Relaxed structures from a DFT study of Mg substituting for Al at the Σ11 (113)[1-10] symmetric tilt grain boundary in L12 Al3Sc

They can include metastable forms and reference structures, such as a clean host or a free molecule. Learned potentials proposed many of the starting structures, and made any amorphous part.

A periodic cell (Al131MgSc44), relaxed in r2SCAN with the first 24 atoms held:
176
Lattice="11.5587 0 0 -2.8897 9.5839 0 0 0 27.6791" pbc="T T T"
Al 4.335 4.705 0
Al 10.114 4.705 0
Sc 1.445 4.833 0
Sc 7.224 4.833 0
Al 0.033 9.565 0
Al 2.856 9.565 0
Al 5.812 9.565 0
Al 8.636 9.565 0
Al -0.01 2.573 1.354
Al 2.9 2.573 1.354
Al 5.769 2.573 1.354
Al 8.679 2.573 1.354
Al 1.445 7.404 1.386
Al 7.224 7.404 1.386
Sc -1.445 7.397 1.471
Sc 4.335 7.397 1.471
Sc -1.445 7.397 26.208
Sc 4.335 7.397 26.208
Al -0.01 2.573 26.325
Al 2.9 2.573 26.325
Al 5.769 2.573 26.325
Al 8.679 2.573 26.325
Al 1.445 7.404 26.293
Al 7.224 7.404 26.293
Sc 4.334 0.412 2.613
Sc 10.113 0.412 2.614
Al 1.445 0.466 2.556
Al 7.224 0.466 2.556
Al 0.008 5.19 2.552
Al 2.883 5.19 2.552
Al 5.788 5.189 2.552
Al 8.662 5.19 2.552
Sc 1.445 3.048 3.833
Al 4.335 3.05 3.807
Sc 7.225 3.048 3.833
Al 10.114 3.05 3.806
Al 0.003 7.845 3.849
Al 2.887 7.845 3.85
Al 5.782 7.844 3.85
Al 8.666 7.845 3.851
Sc -1.444 5.662 5.037
Al 1.446 5.667 5.047
Sc 4.336 5.661 5.038
Al 7.225 5.668 5.048
Al 0.003 0.876 5.065
Al 2.887 0.876 5.065
Al 5.782 0.876 5.064
Al 8.666 0.875 5.065
Al -0.002 3.493 6.3
Al 2.892 3.493 6.298
Al 5.779 3.493 6.299
Al 8.672 3.494 6.3
Al -1.445 8.276 6.307
Sc 1.445 8.281 6.3
Al 4.335 8.276 6.308
Sc 7.224 8.282 6.302
Sc 1.445 1.31 7.529
Al 4.335 1.316 7.519
Sc 7.226 1.31 7.529
Al 10.114 1.317 7.525
Al -0.003 6.099 7.529
Al 2.893 6.099 7.53
Al 5.778 6.099 7.532
Al 8.671 6.099 7.53
Al 1.445 3.925 8.783
Sc 4.335 3.931 8.786
Al 7.225 3.925 8.784
Sc 10.114 3.932 8.792
Al 0.002 8.715 8.763
Al 2.89 8.713 8.764
Al 5.783 8.716 8.767
Al 8.666 8.718 8.767
Al 2.884 1.749 9.976
Al 5.786 1.746 9.976
Al 8.669 1.748 9.984
Al 0.002 1.75 9.982
Al -1.446 6.545 10.022
Sc 1.442 6.543 9.994
Al 4.335 6.535 10.037
Sc 7.227 6.546 9.998
Sc -1.444 9.186 11.218
Sc 4.335 9.183 11.219
Al 0.006 4.405 11.276
Al 2.878 4.388 11.28
Al 5.792 4.388 11.281
Al 8.664 4.406 11.276
Al 1.443 9.115 11.265
Al 7.226 9.131 11.281
Sc 4.336 2.142 12.346
Sc 10.117 2.206 12.367
Al 1.451 2.195 12.452
Al 7.223 2.194 12.451
Al -0.017 7.024 12.48
Al 2.875 7.031 12.487
Al 5.796 7.036 12.488
Al 8.683 7.028 12.481
Al 0.029 0.031 13.839
Al 2.85 0.017 13.837
Al 5.818 0.022 13.839
Al 8.636 0.035 13.838
Sc 1.392 4.774 13.839
Sc 7.278 4.774 13.838
Al -1.445 4.896 13.837
Mg 4.335 4.885 13.838
Al 1.443 2.194 15.223
Al 7.215 2.193 15.224
Al -0.02 7.024 15.197
Al 2.875 7.031 15.19
Al 5.794 7.036 15.188
Al 8.682 7.028 15.195
Sc 4.328 2.142 15.331
Sc 10.109 2.207 15.309
Al 0.005 4.404 16.401
Al 2.874 4.389 16.397
Al 5.791 4.387 16.396
Al 8.661 4.407 16.402
Al 1.441 9.114 16.41
Al 7.223 9.13 16.394
Sc -1.447 9.187 16.459
Sc 4.332 9.184 16.459
Al 4.334 6.536 17.64
Al 2.881 1.748 17.702
Al 5.783 1.747 17.701
Al 8.666 1.747 17.694
Al -0.002 1.751 17.694
Al -1.447 6.546 17.655
Sc 1.441 6.543 17.683
Sc 7.225 6.546 17.679
Al 1.442 3.925 18.895
Sc 4.333 3.931 18.892
Al 7.222 3.926 18.894
Sc 10.112 3.931 18.885
Al -0.001 8.715 18.914
Al 2.887 8.713 18.913
Al 5.78 8.715 18.91
Al 8.664 8.718 18.91
Sc 1.443 1.311 20.149
Sc 7.224 1.311 20.148
Al -0.005 6.099 20.148
Al 2.89 6.098 20.148
Al 5.776 6.098 20.145
Al 8.669 6.099 20.148
Al 4.333 1.316 20.159
Al 10.112 1.317 20.154
Al -0.004 3.494 21.378
Al 2.89 3.494 21.38
Al 5.777 3.494 21.379
Al 8.67 3.494 21.378
Al -1.447 8.276 21.37
Sc 1.443 8.281 21.378
Al 4.333 8.275 21.369
Sc 7.222 8.282 21.376
Al 0.002 0.876 22.613
Al 2.887 0.876 22.614
Al 5.782 0.876 22.614
Al 8.665 0.876 22.613
Sc -1.446 5.662 22.641
Al 1.444 5.667 22.632
Sc 4.333 5.661 22.64
Al 7.223 5.667 22.63
Sc 1.444 3.048 23.846
Sc 7.224 3.048 23.846
Al 0.001 7.846 23.828
Al 2.887 7.845 23.828
Al 5.781 7.845 23.828
Al 8.666 7.845 23.828
Al 4.334 3.049 23.872
Al 10.113 3.049 23.872
Sc 4.335 0.411 25.065
Sc 10.114 0.411 25.064
Al 1.445 0.467 25.124
Al 7.224 0.467 25.124
Al 0.008 5.189 25.127
Al 2.88 5.191 25.127
Al 5.787 5.189 25.126
Al 8.659 5.191 25.127

A periodic cell (Al131MgSc44), relaxed in r2SCAN with the first 24 atoms held:
176
Lattice="11.5587 0 0 -2.8897 9.5839 0 0 0 27.6791" pbc="T T T"
Al 4.335 4.705 0
Al 10.114 4.705 0
Sc 1.445 4.833 0
Sc 7.224 4.833 0
Al 0.033 9.565 0
Al 2.856 9.565 0
Al 5.812 9.565 0
Al 8.636 9.565 0
Al -0.01 2.573 1.354
Al 2.9 2.573 1.354
Al 5.769 2.573 1.354
Al 8.679 2.573 1.354
Al 1.445 7.404 1.386
Al 7.224 7.404 1.386
Sc -1.445 7.397 1.471
Sc 4.335 7.397 1.471
Sc -1.445 7.397 26.208
Sc 4.335 7.397 26.208
Al -0.01 2.573 26.325
Al 2.9 2.573 26.325
Al 5.769 2.573 26.325
Al 8.679 2.573 26.325
Al 1.445 7.404 26.293
Al 7.224 7.404 26.293
Sc 4.336 0.413 2.613
Sc 10.115 0.413 2.614
Al 1.447 0.467 2.556
Al 7.225 0.467 2.556
Al 0.009 5.191 2.551
Al 2.884 5.191 2.551
Al 5.788 5.191 2.551
Al 8.664 5.191 2.551
Sc 1.448 3.05 3.83
Al 4.337 3.053 3.806
Sc 7.227 3.05 3.831
Al 10.117 3.052 3.805
Al 0.005 7.848 3.849
Al 5.783 7.848 3.849
Al 8.669 7.848 3.849
Al 2.889 7.848 3.85
Sc -1.442 5.665 5.034
Al 1.448 5.671 5.044
Sc 4.339 5.665 5.035
Al 7.227 5.67 5.045
Al 0.006 0.88 5.063
Al 2.89 0.88 5.064
Al 5.785 0.88 5.064
Al 8.668 0.879 5.064
Al 0.002 3.498 6.295
Al 2.897 3.498 6.297
Al 5.782 3.499 6.299
Al 8.674 3.498 6.297
Al -1.441 8.281 6.304
Sc 1.45 8.288 6.303
Al 4.339 8.282 6.307
Sc 7.228 8.287 6.299
Sc 1.451 1.317 7.526
Al 4.34 1.325 7.523
Sc 7.229 1.316 7.528
Al 10.12 1.325 7.519
Al -0.001 6.102 7.518
Al 2.897 6.103 7.525
Al 5.782 6.104 7.529
Al 8.675 6.102 7.524
Al 1.45 3.93 8.777
Sc 4.34 3.94 8.791
Al 7.231 3.932 8.782
Sc 10.123 3.939 8.79
Al 0.005 8.726 8.761
Al 2.895 8.723 8.771
Al 5.792 8.724 8.76
Al 8.673 8.725 8.763
Al 0.012 1.756 9.979
Al 2.892 1.757 9.986
Al 5.79 1.763 9.981
Al 8.679 1.766 9.976
Al -1.444 6.548 10.018
Sc 1.432 6.549 9.963
Sc 7.237 6.549 9.99
Al 4.343 6.556 10.028
Sc -1.442 9.187 11.214
Sc 4.364 9.221 11.2
Al 0.02 4.413 11.285
Al 2.873 4.392 11.274
Al 5.793 4.41 11.28
Al 8.669 4.407 11.279
Al 1.447 9.145 11.264
Al 7.243 9.138 11.262
Al 1.453 2.182 12.449
Sc 4.343 2.209 12.373
Al 7.237 2.207 12.444
Sc 10.126 2.2 12.365
Al -0.031 7.013 12.471
Mg 2.899 7.034 12.538
Al 5.827 7.035 12.472
Al 8.686 7.019 12.481
Al 0.029 0.019 13.836
Al 2.853 0.018 13.833
Al 8.623 0.018 13.824
Al 5.805 0.078 13.849
Sc 7.221 4.762 13.842
Al -1.455 4.885 13.838
Sc 1.424 4.713 13.873
Al 4.323 4.859 13.881
Al 1.427 2.164 15.231
Al 7.207 2.184 15.223
Al 0.007 7.008 15.183
Al 5.752 7.008 15.186
Al 8.673 7.01 15.192
Sc 4.315 2.184 15.325
Sc 10.099 2.189 15.311
Al 2.89 6.97 15.274
Al -0.004 4.39 16.404
Al 2.865 4.377 16.426
Al 5.773 4.395 16.397
Al 8.649 4.396 16.397
Al 1.438 9.113 16.405
Al 7.213 9.114 16.393
Sc -1.45 9.165 16.456
Sc 4.324 9.174 16.456
Al -0.008 1.735 17.696
Al 2.878 1.733 17.704
Al 5.774 1.739 17.7
Al 8.657 1.738 17.694
Al -1.455 6.534 17.651
Sc 1.43 6.531 17.701
Al 4.327 6.532 17.664
Sc 7.217 6.536 17.678
Al 1.437 3.913 18.903
Sc 4.33 3.919 18.896
Al 7.217 3.918 18.895
Sc 10.106 3.923 18.884
Al -0.008 8.708 18.916
Al 2.879 8.711 18.916
Al 5.774 8.709 18.909
Al 8.657 8.709 18.91
Al 8.665 6.092 20.147
Sc 1.437 1.302 20.152
Al 4.329 1.309 20.162
Sc 7.219 1.306 20.151
Al 10.108 1.311 20.156
Al -0.009 6.089 20.154
Al 2.887 6.09 20.155
Al 5.774 6.09 20.15
Al -0.008 3.488 21.38
Al 2.886 3.487 21.383
Al 5.773 3.487 21.382
Al 8.665 3.49 21.378
Al -1.451 8.269 21.37
Sc 1.439 8.275 21.38
Al 4.329 8.27 21.369
Sc 7.219 8.276 21.376
Al -0.001 0.871 22.615
Al 2.883 0.871 22.616
Al 5.779 0.871 22.615
Al 8.663 0.872 22.613
Sc -1.449 5.657 22.642
Al 1.441 5.662 22.635
Sc 4.331 5.657 22.642
Al 7.221 5.663 22.632
Sc 1.442 3.045 23.848
Sc 7.222 3.046 23.847
Al -0.001 7.842 23.829
Al 2.885 7.842 23.829
Al 5.779 7.842 23.828
Al 8.664 7.842 23.829
Al 4.332 3.046 23.873
Al 10.111 3.047 23.872
Sc 4.333 0.41 25.066
Sc 10.112 0.41 25.065
Al 1.443 0.465 25.125
Al 7.223 0.466 25.125
Al 0.006 5.187 25.127
Al 2.88 5.189 25.128
Al 5.786 5.188 25.127
Al 8.659 5.189 25.128

A periodic cell (Al131MgSc44), relaxed in r2SCAN with the first 24 atoms held:
176
Lattice="11.5587 0 0 -2.8897 9.5839 0 0 0 27.6791" pbc="T T T"
Al 4.335 4.705 0
Al 10.114 4.705 0
Sc 1.445 4.833 0
Sc 7.224 4.833 0
Al 0.033 9.565 0
Al 2.856 9.565 0
Al 5.812 9.565 0
Al 8.636 9.565 0
Al -0.01 2.573 1.354
Al 2.9 2.573 1.354
Al 5.769 2.573 1.354
Al 8.679 2.573 1.354
Al 1.445 7.404 1.386
Al 7.224 7.404 1.386
Sc -1.445 7.397 1.471
Sc 4.335 7.397 1.471
Sc -1.445 7.397 26.208
Sc 4.335 7.397 26.208
Al -0.01 2.573 26.325
Al 2.9 2.573 26.325
Al 5.769 2.573 26.325
Al 8.679 2.573 26.325
Al 1.445 7.404 26.293
Al 7.224 7.404 26.293
Sc 4.334 0.412 2.613
Sc 10.114 0.412 2.614
Al 1.445 0.466 2.556
Al 7.225 0.466 2.556
Al 0.008 5.189 2.55
Al 2.883 5.189 2.55
Al 5.787 5.189 2.551
Al 8.662 5.19 2.55
Sc 1.446 3.048 3.832
Al 4.335 3.05 3.806
Sc 7.226 3.048 3.832
Al 10.115 3.049 3.806
Al 0.003 7.845 3.849
Al 2.888 7.845 3.849
Al 5.783 7.845 3.849
Al 8.667 7.845 3.85
Sc -1.444 5.66 5.034
Al 1.446 5.666 5.045
Sc 4.335 5.661 5.035
Al 7.225 5.667 5.044
Al 0.004 0.875 5.064
Al 2.887 0.876 5.064
Al 5.783 0.876 5.063
Al 8.666 0.875 5.064
Al 0 3.494 6.298
Al 2.891 3.494 6.299
Al 5.777 3.493 6.297
Al 8.672 3.493 6.298
Al -1.443 8.274 6.305
Sc 1.446 8.281 6.298
Al 4.335 8.275 6.307
Sc 7.223 8.281 6.301
Sc 1.445 1.31 7.529
Al 4.335 1.318 7.519
Sc 7.226 1.31 7.527
Al 10.115 1.316 7.52
Al 0 6.096 7.525
Al 2.89 6.098 7.528
Al 5.777 6.096 7.526
Al 8.671 6.095 7.525
Al 1.445 3.926 8.781
Sc 4.333 3.932 8.79
Al 7.222 3.924 8.779
Sc 10.115 3.925 8.79
Al 0.008 8.714 8.753
Al 2.887 8.716 8.763
Al 5.781 8.715 8.763
Al 8.666 8.713 8.761
Al 0.006 1.748 9.986
Al 5.782 1.749 9.979
Al 8.664 1.745 9.979
Al 2.892 1.751 9.979
Al -1.445 6.536 10.009
Sc 1.444 6.547 9.998
Al 4.331 6.542 10.023
Sc 7.217 6.539 9.986
Sc -1.421 9.169 11.181
Sc 4.332 9.179 11.214
Al 0.008 4.405 11.276
Al 2.878 4.404 11.281
Al 5.781 4.407 11.279
Al 8.652 4.405 11.27
Al 1.453 9.129 11.274
Al 7.229 9.129 11.266
Sc 4.34 2.204 12.363
Al 7.215 2.191 12.444
Sc 10.092 2.223 12.357
Al 1.448 2.186 12.452
Al -0.013 7.026 12.481
Al 2.898 7.02 12.483
Al 5.773 7.025 12.482
Al 8.691 6.978 12.457
Al 2.899 0.046 13.837
Al 5.812 0.027 13.839
Al 8.605 0.057 13.838
Sc 1.438 4.768 13.838
Sc 7.219 4.757 13.838
Al -1.447 4.883 13.837
Al 4.33 4.896 13.837
Mg 8.681 9.541 13.838
Al 1.44 2.186 15.223
Al 7.207 2.191 15.231
Al -0.016 7.026 15.194
Al 2.897 7.02 15.194
Al 5.771 7.026 15.194
Al 8.69 6.979 15.22
Sc 4.332 2.205 15.314
Sc 10.085 2.224 15.319
Al 0.006 4.405 16.401
Al 2.875 4.405 16.396
Al 5.78 4.406 16.397
Al 8.649 4.406 16.407
Al 1.45 9.129 16.401
Al 7.227 9.128 16.409
Sc -1.424 9.169 16.496
Sc 4.329 9.18 16.463
Al 0.002 1.748 17.69
Al 5.778 1.75 17.697
Al 8.662 1.744 17.699
Al 2.889 1.751 17.7
Al -1.447 6.537 17.669
Sc 1.442 6.546 17.679
Al 4.329 6.543 17.654
Sc 7.216 6.539 17.691
Al 1.442 3.926 18.896
Sc 4.331 3.933 18.887
Al 7.22 3.925 18.898
Sc 10.113 3.926 18.887
Al 0.005 8.714 18.924
Al 2.884 8.717 18.914
Al 5.778 8.714 18.914
Al 8.663 8.714 18.917
Sc 1.443 1.311 20.148
Al 2.888 6.097 20.15
Al 4.333 1.319 20.16
Sc 7.224 1.31 20.151
Al 10.113 1.317 20.158
Al -0.001 6.095 20.152
Al 5.775 6.095 20.151
Al 8.669 6.094 20.152
Al -0.002 3.494 21.379
Al 2.889 3.495 21.38
Al 5.775 3.493 21.38
Al 8.67 3.493 21.38
Al -1.445 8.274 21.372
Sc 1.444 8.281 21.38
Al 4.333 8.275 21.37
Sc 7.222 8.28 21.377
Al 0.003 0.875 22.614
Al 2.887 0.877 22.615
Al 5.782 0.876 22.615
Al 8.666 0.876 22.614
Sc -1.446 5.66 22.644
Al 1.444 5.666 22.634
Sc 4.333 5.661 22.642
Al 7.223 5.666 22.634
Sc 1.444 3.049 23.847
Sc 7.224 3.048 23.847
Al 0.001 7.846 23.829
Al 2.887 7.845 23.829
Al 5.781 7.846 23.828
Al 8.666 7.845 23.829
Al 4.334 3.05 23.872
Al 10.114 3.049 23.872
Sc 4.335 0.412 25.065
Sc 10.114 0.412 25.065
Al 1.445 0.467 25.124
Al 7.224 0.467 25.124
Al 0.007 5.188 25.128
Al 2.881 5.19 25.128
Al 5.787 5.189 25.127
Al 8.66 5.19 25.128

A periodic cell (Al131MgSc44), relaxed in r2SCAN with the first 24 atoms held:
176
Lattice="11.5587 0 0 -2.8897 9.5839 0 0 0 27.6791" pbc="T T T"
Al 4.335 4.705 0
Al 10.114 4.705 0
Sc 1.445 4.833 0
Sc 7.224 4.833 0
Al 0.033 9.565 0
Al 2.856 9.565 0
Al 5.812 9.565 0
Al 8.636 9.565 0
Al -0.01 2.573 1.354
Al 2.9 2.573 1.354
Al 5.769 2.573 1.354
Al 8.679 2.573 1.354
Al 1.445 7.404 1.386
Al 7.224 7.404 1.386
Sc -1.445 7.397 1.471
Sc 4.335 7.397 1.471
Sc -1.445 7.397 26.208
Sc 4.335 7.397 26.208
Al -0.01 2.573 26.325
Al 2.9 2.573 26.325
Al 5.769 2.573 26.325
Al 8.679 2.573 26.325
Al 1.445 7.404 26.293
Al 7.224 7.404 26.293
Sc 4.334 0.412 2.615
Sc 10.114 0.412 2.614
Al 1.445 0.466 2.558
Al 7.224 0.466 2.556
Al 0.008 5.189 2.552
Al 2.883 5.19 2.552
Al 5.787 5.189 2.552
Al 8.662 5.19 2.552
Sc 1.446 3.049 3.833
Al 4.335 3.05 3.807
Sc 7.225 3.049 3.832
Al 10.114 3.05 3.807
Al 0.003 7.845 3.85
Al 2.887 7.845 3.851
Al 5.783 7.846 3.852
Al 8.666 7.846 3.853
Sc -1.443 5.662 5.037
Al 1.445 5.667 5.048
Sc 4.335 5.661 5.038
Al 7.225 5.668 5.048
Al 0.002 0.878 5.067
Al 2.885 0.876 5.067
Al 5.783 0.876 5.065
Al 8.667 0.877 5.067
Al -0.002 3.495 6.301
Al 2.891 3.494 6.301
Al 5.779 3.493 6.3
Al 8.672 3.493 6.3
Al -1.444 8.276 6.312
Sc 1.445 8.281 6.3
Al 4.335 8.275 6.312
Sc 7.224 8.283 6.306
Sc 1.446 1.314 7.53
Al 4.334 1.318 7.521
Sc 7.225 1.311 7.528
Al 10.114 1.321 7.528
Al -0.001 6.099 7.531
Al 2.891 6.099 7.532
Al 5.778 6.096 7.528
Al 8.671 6.096 7.528
Al 1.446 3.926 8.789
Sc 4.335 3.936 8.793
Al 7.224 3.915 8.78
Sc 10.113 3.939 8.793
Al 0.007 8.719 8.763
Al 2.884 8.717 8.764
Al 5.772 8.712 8.77
Al 8.678 8.713 8.77
Al 5.778 1.749 9.979
Al 0.012 1.763 9.998
Al 2.892 1.752 9.981
Al 8.659 1.761 9.999
Al -1.45 6.547 10.029
Sc 1.446 6.547 10.002
Al 4.34 6.543 10.033
Sc 7.222 6.511 9.986
Sc -1.391 9.174 11.223
Sc 4.283 9.172 11.222
Al 0.018 4.409 11.277
Al 2.885 4.398 11.282
Al 5.784 4.393 11.284
Al 8.654 4.404 11.278
Al 1.446 9.124 11.277
Mg 7.224 9.15 11.319
Al 1.448 2.182 12.441
Sc 4.336 2.187 12.369
Al 7.228 2.179 12.443
Sc 10.118 2.271 12.413
Al 0.002 7.011 12.492
Al 2.893 7.004 12.49
Al 5.755 6.998 12.493
Al 8.69 7.003 12.493
Al 2.863 0.024 13.845
Al 5.803 0.024 13.846
Sc 7.227 4.744 13.843
Sc 1.443 4.75 13.84
Al 4.333 4.882 13.837
Al 0.057 0.013 13.859
Al 8.61 0.012 13.858
Al -1.443 4.898 13.851
Al 1.439 2.18 15.22
Al 7.219 2.179 15.222
Al -0.009 7.011 15.198
Al 2.895 7.011 15.197
Al 5.772 7.007 15.2
Al 8.675 7.007 15.202
Sc 4.329 2.196 15.317
Sc 10.108 2.194 15.324
Al 0.008 4.396 16.401
Al 2.877 4.399 16.397
Al 5.787 4.397 16.396
Al 8.658 4.398 16.402
Al 1.443 9.121 16.398
Al 7.222 9.12 16.398
Sc -1.445 9.175 16.46
Sc 4.332 9.175 16.46
Al 0.001 1.745 17.697
Al 2.885 1.743 17.696
Al 5.779 1.744 17.696
Al 8.663 1.743 17.698
Al -1.446 6.539 17.655
Sc 1.443 6.54 17.68
Al 4.333 6.537 17.652
Sc 7.223 6.539 17.685
Al 1.443 3.922 18.893
Sc 4.333 3.927 18.883
Al 7.223 3.922 18.895
Sc 10.112 3.928 18.886
Al 0.001 8.713 18.911
Al 2.884 8.713 18.91
Al 5.78 8.713 18.912
Al 8.664 8.713 18.912
Sc 1.444 1.308 20.149
Sc 7.223 1.308 20.149
Al -0.003 6.095 20.148
Al 2.889 6.094 20.147
Al 5.777 6.094 20.148
Al 8.669 6.094 20.149
Al 4.333 1.315 20.156
Al 10.113 1.315 20.157
Al -0.002 3.492 21.378
Al 2.89 3.492 21.377
Al 5.777 3.492 21.377
Al 8.669 3.492 21.378
Al -1.446 8.272 21.368
Sc 1.444 8.28 21.376
Al 4.333 8.273 21.368
Sc 7.222 8.279 21.376
Al 0.002 0.874 22.613
Al 2.887 0.875 22.613
Al 5.782 0.874 22.613
Al 8.666 0.875 22.613
Sc -1.446 5.66 22.641
Al 1.444 5.665 22.632
Sc 4.333 5.66 22.64
Al 7.223 5.665 22.632
Sc 1.444 3.047 23.846
Sc 7.223 3.047 23.846
Al 0.001 7.844 23.828
Al 2.887 7.843 23.828
Al 5.781 7.844 23.827
Al 8.666 7.843 23.828
Al 4.334 3.049 23.871
Al 10.113 3.048 23.871
Sc 4.334 0.411 25.064
Sc 10.114 0.411 25.064
Al 1.445 0.466 25.123
Al 7.224 0.466 25.123
Al 0.008 5.189 25.126
Al 2.881 5.19 25.127
Al 5.787 5.188 25.126
Al 8.66 5.19 25.127

A periodic cell (Al131MgSc44), relaxed in r2SCAN with the first 24 atoms held:
176
Lattice="11.5587 0 0 -2.8897 9.5839 0 0 0 27.6791" pbc="T T T"
Al 4.335 4.705 0
Al 10.114 4.705 0
Sc 1.445 4.833 0
Sc 7.224 4.833 0
Al 0.033 9.565 0
Al 2.856 9.565 0
Al 5.812 9.565 0
Al 8.636 9.565 0
Al -0.01 2.573 1.354
Al 2.9 2.573 1.354
Al 5.769 2.573 1.354
Al 8.679 2.573 1.354
Al 1.445 7.404 1.386
Al 7.224 7.404 1.386
Sc -1.445 7.397 1.471
Sc 4.335 7.397 1.471
Sc -1.445 7.397 26.208
Sc 4.335 7.397 26.208
Al -0.01 2.573 26.325
Al 2.9 2.573 26.325
Al 5.769 2.573 26.325
Al 8.679 2.573 26.325
Al 1.445 7.404 26.293
Al 7.224 7.404 26.293
Sc 4.333 0.412 2.613
Sc 10.114 0.412 2.614
Al 1.445 0.465 2.556
Al 7.225 0.466 2.556
Al 0.007 5.189 2.551
Al 2.883 5.19 2.552
Al 5.787 5.19 2.552
Al 8.663 5.189 2.551
Sc 1.445 3.046 3.832
Al 4.335 3.049 3.807
Sc 7.226 3.048 3.831
Al 10.115 3.049 3.809
Al 0.003 7.844 3.85
Al 2.888 7.846 3.851
Al 5.782 7.846 3.85
Al 8.666 7.845 3.851
Sc -1.444 5.659 5.037
Al 1.445 5.665 5.05
Sc 4.335 5.66 5.035
Al 7.225 5.666 5.049
Al 0.002 0.875 5.067
Al 2.886 0.873 5.066
Al 5.784 0.874 5.064
Al 8.665 0.875 5.066
Al -0.001 3.494 6.302
Al 2.89 3.49 6.296
Al 5.78 3.49 6.295
Al 8.672 3.493 6.301
Al -1.445 8.275 6.309
Sc 1.444 8.281 6.3
Al 4.336 8.276 6.311
Sc 7.225 8.283 6.301
Sc 1.446 1.314 7.532
Al 4.334 1.304 7.521
Sc 7.224 1.316 7.53
Al 10.114 1.317 7.528
Al -0.004 6.097 7.529
Al 2.879 6.087 7.526
Al 5.791 6.087 7.526
Al 8.673 6.097 7.529
Al 1.448 3.926 8.792
Sc 4.334 3.889 8.776
Al 7.221 3.929 8.79
Sc 10.115 3.933 8.799
Al -0.002 8.717 8.766
Al 2.875 8.729 8.775
Al 5.796 8.732 8.774
Al 8.671 8.72 8.768
Al 0.003 1.746 9.987
Al 2.885 1.741 9.99
Al 5.785 1.748 9.989
Al 8.668 1.753 9.988
Al -1.445 6.541 10.031
Sc 1.398 6.54 10.006
Mg 4.334 6.543 10.038
Sc 7.27 6.542 10.005
Sc -1.445 9.175 11.227
Al 0.002 4.394 11.293
Al 2.864 4.384 11.287
Al 5.805 4.388 11.29
Al 8.669 4.399 11.295
Al 1.45 9.12 11.278
Al 7.22 9.121 11.275
Sc 4.336 9.219 11.252
Sc 4.337 2.188 12.375
Sc 10.115 2.185 12.373
Al 1.446 2.186 12.451
Al 7.228 2.204 12.462
Al -0.012 7.017 12.495
Al 2.882 7.02 12.504
Al 5.786 7.022 12.503
Al 8.681 7.016 12.495
Al 0.035 0.022 13.848
Al 2.851 0.023 13.846
Al 5.81 0.031 13.85
Al 8.636 0.029 13.849
Al -1.445 4.885 13.846
Sc 1.442 4.756 13.85
Sc 7.228 4.761 13.854
Al 4.334 4.885 13.851
Al 1.44 2.183 15.226
Al 7.218 2.189 15.233
Al -0.012 7.018 15.201
Al 2.898 7.015 15.202
Al 5.768 7.016 15.202
Al 8.679 7.019 15.201
Sc 4.329 2.191 15.319
Sc 10.108 2.196 15.317
Al 0.008 4.399 16.4
Al 2.881 4.401 16.399
Al 5.783 4.401 16.399
Al 8.658 4.402 16.403
Al 1.443 9.123 16.401
Al 7.222 9.125 16.4
Sc -1.447 9.18 16.465
Sc 4.332 9.181 16.463
Al -0.001 1.747 17.697
Al 2.885 1.747 17.698
Al 5.78 1.748 17.698
Al 8.664 1.747 17.699
Al -1.446 6.542 17.654
Sc 1.443 6.542 17.681
Al 4.333 6.541 17.655
Sc 7.223 6.543 17.681
Al 1.443 3.925 18.895
Sc 4.332 3.931 18.887
Al 7.222 3.925 18.896
Sc 10.112 3.93 18.886
Al 0.001 8.715 18.913
Al 2.885 8.716 18.912
Al 5.78 8.716 18.912
Al 8.664 8.716 18.913
Sc 1.444 1.311 20.149
Al -0.003 6.097 20.149
Al 2.889 6.097 20.149
Al 5.776 6.097 20.148
Al 8.669 6.097 20.149
Al 4.333 1.317 20.159
Sc 7.223 1.311 20.15
Al 10.112 1.317 20.157
Al -0.002 3.494 21.378
Al 2.89 3.494 21.379
Al 5.777 3.494 21.378
Al 8.669 3.494 21.379
Al -1.446 8.274 21.369
Sc 1.444 8.281 21.377
Al 4.333 8.274 21.369
Sc 7.222 8.281 21.377
Al 0.003 0.876 22.614
Al 2.886 0.876 22.614
Al 5.782 0.875 22.614
Al 8.666 0.876 22.614
Sc -1.446 5.661 22.642
Al 1.444 5.667 22.632
Sc 4.333 5.661 22.641
Al 7.223 5.667 22.632
Sc 1.444 3.048 23.846
Sc 7.223 3.048 23.846
Al 0.002 7.845 23.828
Al 2.887 7.844 23.828
Al 5.781 7.845 23.828
Al 8.666 7.844 23.828
Al 4.334 3.049 23.872
Al 10.113 3.049 23.872
Sc 4.334 0.411 25.064
Sc 10.114 0.411 25.064
Al 1.445 0.467 25.125
Al 7.224 0.467 25.124
Al 0.008 5.189 25.127
Al 2.88 5.19 25.128
Al 5.787 5.189 25.127
Al 8.66 5.191 25.128
